Calculated properties

DFT-PBE predicts that RuCo2NiSi8 (C2/m) has a length of lattice vector a of 12.86 Å, a unit cell dimension b of 3.823 Å, a unit-cell edge length c of 6.683 Å, a density ρ of 5.152 g/cm3, a mean distance to the closest neighbouring atom of 2.325 Å and a β (conventional cell) of 99.72 deg.
r2SCAN+D3(BJ) predicts that rock salt sodium bromide (+1.5% biaxial strain in the (111) plane, other dimensions held) has a computed bandgap energy of 4.94 eV. Measurements on unstrained NaBr (NaCl structure, Fm-3m) find a band gap of 7.5 eV (approximate value).
MACE-MPA-0 (machine-learned potential) predicts that Li4Ag2ZnSi (R3m) has a lowest zone-centre optic mode frequency (negative when imaginary) of 66.21 cm⁻¹.
DFT-PBEsol predicts that Cr3Si-type triniobium aluminide has a density of states N(E) averaged over approximately E<sub>F</sub> ± 0.2 eV of 1.518 states/eV per atom.